Calculated properties

formula	system	method	remark	¹⁷O C_Q [MHz]	ηQ
amorphous InGaZnO4 of low density (5.53 g/cm³)	O atom (neighbours Ga at 1.87 Å (which has 4 O), Zn at 1.89 Å (4 O), In at 2.06 Å (5 O); 3.23 Å from the defect) at an O vacancy (charge 0; the missing O was bonded to 1 Ga and 3 Zn; nearest metals Zn at 1.7 Å, Ga at 1.8 Å, Zn at 2.2 Å, Zn at 3.3 Å and Zn at 3.5 Å)	DFT-r2SCAN	such values missed their lab check; a learned potential made the glass	3.67	0.29